DFT results

## cubic LaSn3(100)/rhombohedral AgInO2(01-12) stack
r²SCAN+rVV10 results
shortest interatomic distance across the interface: 2.29 Å
interface dipole: -1.02 eV

## face-centered cubic Al(110)/orthorhombic Sc2Se3(001) stack
r²SCAN+rVV10 results
shortest interatomic distance across the interface: 2.74 Å
interface dipole: -0.488 eV

## trigonal NiTe2(0001)/B1 CdO(100) stack
r²SCAN+rVV10 results
shortest interatomic distance across the interface: 2.99 Å
interface dipole: 0.0426 eV

## hexagonal Ti(10-11)/orthorhombic V2MoO8(010) stack
r²SCAN+rVV10 results
shortest interatomic distance across the interface: 1.92 Å
interface dipole: -2.32 eV